With G0W0@ωB97X-D3(BJ)//ωB97X-D3(BJ), we obtain for gaseous ReCl4 (name: rhenium tetrachloride) (remark: not checked against measurements) a binding energy of the occupied level numbered 7 from the HOMO, degenerate sets counted once of 12.8 eV, a binding energy of the occupied level numbered 8 from the HOMO, degenerate sets counted once of 13.1 eV, a binding energy of the occupied level numbered 9 from the HOMO, degenerate sets counted once of 13.5 eV, a binding energy of the occupied level numbered 10 from the HOMO, degenerate sets counted once of 13.6 eV, a binding energy of the occupied level numbered 11 from the HOMO, degenerate sets counted once of 13.9 eV and a binding energy of the occupied level numbered 12 from the HOMO, degenerate sets counted once of 14.2 eV.
With G0W0@ωB97X-D3(BJ)//ωB97X-D3(BJ), we obtain for gaseous CMe (name: methylcarbon) (remark: not checked against measurements) a binding energy of the occupied level numbered 7 from the HOMO, degenerate sets counted once of 18.8 eV and a binding energy of the occupied level numbered 8 from the HOMO, degenerate sets counted once of 25.3 eV.
With G0W0@ωB97X-D3(BJ)//ωB97X-D3(BJ), we obtain for gaseous P(OMe) (name: methoxophosphorus) (remark: not checked against measurements) a binding energy of the occupied level numbered 7 from the HOMO, degenerate sets counted once of 15.3 eV, a binding energy of the occupied level numbered 8 from the HOMO, degenerate sets counted once of 16.2 eV, a binding energy of the occupied level numbered 9 from the HOMO, degenerate sets counted once of 16.4 eV, a binding energy of the occupied level numbered 10 from the HOMO, degenerate sets counted once of 18.6 eV, a binding energy of the occupied level numbered 11 from the HOMO, degenerate sets counted once of 19.3 eV and a binding energy of the occupied level numbered 12 from the HOMO, degenerate sets counted once of 23.5 eV.
With G0W0@ωB97X-D3(BJ)//ωB97X-D3(BJ), we obtain for gaseous CuI2 (name: copper diiodide) (remark: not checked against measurements) a binding energy of the occupied level numbered 7 from the HOMO, degenerate sets counted once of 10.7 eV, a binding energy of the occupied level numbered 8 from the HOMO, degenerate sets counted once of 10.9 eV, a binding energy of the occupied level numbered 9 from the HOMO, degenerate sets counted once of 11.0 eV, a binding energy of the occupied level numbered 10 from the HOMO, degenerate sets counted once of 12.0 eV, a binding energy of the occupied level numbered 11 from the HOMO, degenerate sets counted once of 12.3 eV and a binding energy of the occupied level numbered 12 from the HOMO, degenerate sets counted once of 12.4 eV.
With G0W0@ωB97X-D3(BJ)//ωB97X-D3(BJ), we obtain for gaseous Pt(MeCp)Me3 (name: trimethyl(methylcyclopentadienyl)platinum) (remark: not checked against measurements) a binding energy of the occupied level numbered 7 from the HOMO, degenerate sets counted once of 13.1 eV, a binding energy of the occupied level numbered 8 from the HOMO, degenerate sets counted once of 13.8 eV, a binding energy of the occupied level numbered 9 from the HOMO, degenerate sets counted once of 13.9 eV, a binding energy of the occupied level numbered 10 from the HOMO, degenerate sets counted once of 14.1 eV, a binding energy of the occupied level numbered 11 from the HOMO, degenerate sets counted once of 14.4 eV and a binding energy of the occupied level numbered 12 from the HOMO, degenerate sets counted once of 14.8 eV.
Calculations on gaseous Sb(CF3)2 (name: bis(trifluoromethyl)antimony) with G0W0@ωB97X-D3(BJ)//ωB97X-D3(BJ) (remark: not checked against measurements) yield a binding energy of the occupied level numbered 7 from the HOMO, degenerate sets counted once of 16.3 eV, a binding energy of the occupied level numbered 8 from the HOMO, degenerate sets counted once of 16.9 eV, a binding energy of the occupied level numbered 9 from the HOMO, degenerate sets counted once of 16.9 eV, a binding energy of the occupied level numbered 10 from the HOMO, degenerate sets counted once of 19.3 eV, a binding energy of the occupied level numbered 11 from the HOMO, degenerate sets counted once of 20.2 eV and a binding energy of the occupied level numbered 12 from the HOMO, degenerate sets counted once of 20.8 eV.
With G0W0@ωB97X-D3(BJ)//ωB97X-D3(BJ), we obtain for gaseous SiH2(thf) (name: dihydrido(tetrahydrofuran)silicon) a binding energy of the occupied level numbered 7 from the HOMO, degenerate sets counted once of 15.1 eV, a binding energy of the occupied level numbered 8 from the HOMO, degenerate sets counted once of 15.8 eV, a binding energy of the occupied level numbered 9 from the HOMO, degenerate sets counted once of 16.2 eV, a binding energy of the occupied level numbered 10 from the HOMO, degenerate sets counted once of 18.1 eV and a binding energy of the occupied level numbered 11 from the HOMO, degenerate sets counted once of 18.6 eV.
With G0W0@ωB97X-D3(BJ)//ωB97X-D3(BJ), we obtain for gaseous SiHMe(OEt)2 (name: diethoxy(methyl)silane (DEMS)) a binding energy of the occupied level numbered 7 from the HOMO, degenerate sets counted once of 14.2 eV, a binding energy of the occupied level numbered 8 from the HOMO, degenerate sets counted once of 14.5 eV, a binding energy of the occupied level numbered 9 from the HOMO, degenerate sets counted once of 14.6 eV, a binding energy of the occupied level numbered 10 from the HOMO, degenerate sets counted once of 14.9 eV, a binding energy of the occupied level numbered 11 from the HOMO, degenerate sets counted once of 16.0 eV and a binding energy of the occupied level numbered 12 from the HOMO, degenerate sets counted once of 16.4 eV.
With G0W0@ωB97X-D3(BJ)//ωB97X-D3(BJ), we obtain for gaseous Ru(CO)4(SMe2) (name: tetracarbonyl(dimethyl sulfide)ruthenium) (remark: not checked against measurements) a binding energy of the occupied level numbered 7 from the HOMO, degenerate sets counted once of 14.5 eV, a binding energy of the occupied level numbered 8 from the HOMO, degenerate sets counted once of 14.9 eV, a binding energy of the occupied level numbered 9 from the HOMO, degenerate sets counted once of 15.2 eV, a binding energy of the occupied level numbered 10 from the HOMO, degenerate sets counted once of 15.6 eV, a binding energy of the occupied level numbered 11 from the HOMO, degenerate sets counted once of 15.7 eV and a binding energy of the occupied level numbered 12 from the HOMO, degenerate sets counted once of 15.8 eV.
Calculations on gaseous THF (name: tetrahydrofuran) with G0W0@ωB97X-D3(BJ)//ωB97X-D3(BJ) yield a binding energy of the occupied level numbered 7 from the HOMO, degenerate sets counted once of 16.8 eV, a binding energy of the occupied level numbered 8 from the HOMO, degenerate sets counted once of 17.1 eV, a binding energy of the occupied level numbered 9 from the HOMO, degenerate sets counted once of 19.8 eV and a binding energy of the occupied level numbered 10 from the HOMO, degenerate sets counted once of 19.9 eV.
With G0W0@ωB97X-D3(BJ)//ωB97X-D3(BJ), we obtain for gaseous SiEt4 (name: tetraethylsilane) a binding energy of the occupied level numbered 7 from the HOMO, degenerate sets counted once of 14.4 eV, a binding energy of the occupied level numbered 8 from the HOMO, degenerate sets counted once of 15.5 eV, a binding energy of the occupied level numbered 9 from the HOMO, degenerate sets counted once of 15.9 eV and a binding energy of the occupied level numbered 10 from the HOMO, degenerate sets counted once of 19.8 eV.
Calculations on gaseous MoBr(CO)4 (name: bromotetracarbonylmolybdenum) with G0W0@ωB97X-D3(BJ)//ωB97X-D3(BJ) (remark: not checked against measurements) yield a binding energy of the occupied level numbered 7 from the HOMO, degenerate sets counted once of 10.4 eV, a binding energy of the occupied level numbered 8 from the HOMO, degenerate sets counted once of 10.8 eV, a binding energy of the occupied level numbered 9 from the HOMO, degenerate sets counted once of 11.3 eV, a binding energy of the occupied level numbered 10 from the HOMO, degenerate sets counted once of 11.5 eV, a binding energy of the occupied level numbered 11 from the HOMO, degenerate sets counted once of 14.6 eV and a binding energy of the occupied level numbered 12 from the HOMO, degenerate sets counted once of 15.4 eV.